First-principles data

non-crystalline Ti0.3333O0.6667, point defect Br(O), site-averaged / HSE06 (remark: this method missed its lab check; a learned potential made the glass; only 1 of 6 sites gave a value) / vertical charge transition level above the VBM, charge +1 to 0 4.05 eV / vertical transition level (+1 → 0), depth below the conduction band minimum 0.22 eV
non-crystalline La0.2Al0.2O0.6, point defect Sb(Al), site-averaged / HSE06 (remark: this method missed its lab check; a learned potential made the glass) / vertical charge transition level above the VBM, charge 0 to +1 0.54 eV / vertical transition level (0 → +1), depth below the conduction band minimum 4.74 eV / vertical charge transition level above the VBM, charge -1 to 0 2.11 eV / vertical transition level (-1 → 0), depth below the conduction band minimum 3.16 eV